Calculated properties

| Compound | Symmetry | Method | Result |
|---|---|---|---|
| LaRhPtGe2 | P4/nmm | r2SCAN meta-GGA | intraband plasma frequency 3.89 eV; √⟨v_F²⟩ 5.35 ×10⁵ m/s; ρ·λ 17.7 ×10⁻¹⁶ Ω m²; ω_p,min 1.45 eV; plasma frequency along the direction where it is highest 4.65 eV; product of resistivity and electron mean free path along the most favourable axis 12.4 ×10⁻¹⁶ Ω m² |
| tetragonal Al1 Ga2 Ti9 | P4/mmm | r2SCAN meta-GGA | intraband plasma frequency 2.73 eV; √⟨v_F²⟩ 2.30 ×10⁵ m/s; ρ·λ 16.1 ×10⁻¹⁶ Ω m²; ω_p,min 2.68 eV; plasma frequency along the direction where it is highest 2.83 eV; product of resistivity and electron mean free path along the most favourable axis 15.5 ×10⁻¹⁶ Ω m² |
| cubic Er1 Pd2 Sn1 | Fm-3m | r2SCAN meta-GGA | intraband plasma frequency 4.76 eV; √⟨v_F²⟩ 6.19 ×10⁵ m/s; ρ·λ 14.1 ×10⁻¹⁶ Ω m² |
| Y2Al3 | Immm | r2SCAN meta-GGA | intraband plasma frequency 4.11 eV; √⟨v_F²⟩ 5.02 ×10⁵ m/s; ρ·λ 15.9 ×10⁻¹⁶ Ω m²; ω_p,min 2.57 eV; plasma frequency along the direction where it is highest 4.94 eV; product of resistivity and electron mean free path along the most favourable axis 11.0 ×10⁻¹⁶ Ω m² |
| rhombohedral C4 N1 Zr5 | R-3m | r2SCAN meta-GGA | intraband plasma frequency 4.06 eV; √⟨v_F²⟩ 6.92 ×10⁵ m/s; ρ·λ 22.7 ×10⁻¹⁶ Ω m²; ω_p,min 3.19 eV; plasma frequency along the direction where it is highest 4.44 eV; product of resistivity and electron mean free path along the most favourable axis 19.7 ×10⁻¹⁶ Ω m² |
| tetragonal Al1 Hf4 Rh1 | I422 | r2SCAN meta-GGA | intraband plasma frequency 2.95 eV; √⟨v_F²⟩ 3.24 ×10⁵ m/s; ρ·λ 19.4 ×10⁻¹⁶ Ω m²; ω_p,min 1.65 eV; plasma frequency along the direction where it is highest 4.55 eV; product of resistivity and electron mean free path along the most favourable axis 8.49 ×10⁻¹⁶ Ω m² |
| Hf2Ta2Pd | I4/mmm | r2SCAN meta-GGA | intraband plasma frequency 4.85 eV; √⟨v_F²⟩ 4.58 ×10⁵ m/s; ρ·λ 9.83 ×10⁻¹⁶ Ω m²; ω_p,min 3.64 eV; plasma frequency along the direction where it is highest 5.35 eV; product of resistivity and electron mean free path along the most favourable axis 8.17 ×10⁻¹⁶ Ω m² |
| rock-salt yttrium monoantimonide | - | r2SCAN+rVV10 | intraband plasma frequency 2.24 eV; √⟨v_F²⟩ 7.21 ×10⁵ m/s; ρ·λ 71.7 ×10⁻¹⁶ Ω m² |
| monoclinic Ag2 Ni1 O4 Rh1 | P2/m | r2SCAN+U | intraband plasma frequency 1.81 eV; √⟨v_F²⟩ 1.94 ×10⁵ m/s; ρ·λ 33.7 ×10⁻¹⁶ Ω m²; ω_p,min 1.40 eV; plasma frequency along the direction where it is highest 2.00 eV; product of resistivity and electron mean free path along the most favourable axis 27.1 ×10⁻¹⁶ Ω m² |
| U3TiGe5 | P63/mcm | r2SCAN meta-GGA | intraband plasma frequency 1.82 eV; √⟨v_F²⟩ 1.67 ×10⁵ m/s; ρ·λ 29.6 ×10⁻¹⁶ Ω m²; ω_p,min 1.51 eV; plasma frequency along the direction where it is highest 2.31 eV; product of resistivity and electron mean free path along the most favourable axis 22.8 ×10⁻¹⁶ Ω m² |
| La12In3Al | P4/mmm | r2SCAN meta-GGA | intraband plasma frequency 3.31 eV; √⟨v_F²⟩ 3.22 ×10⁵ m/s; ρ·λ 16.0 ×10⁻¹⁶ Ω m²; ω_p,min 3.19 eV; plasma frequency along the direction where it is highest 3.37 eV; product of resistivity and electron mean free path along the most favourable axis 15.3 ×10⁻¹⁶ Ω m² |
| hexagonal Hg3 Sr1 | P63/mmc | r2SCAN meta-GGA | intraband plasma frequency 5.12 eV; √⟨v_F²⟩ 7.35 ×10⁵ m/s; ρ·λ 14.5 ×10⁻¹⁶ Ω m²; ω_p,min 4.90 eV; plasma frequency along the direction where it is highest 5.54 eV; product of resistivity and electron mean free path along the most favourable axis 12.4 ×10⁻¹⁶ Ω m² |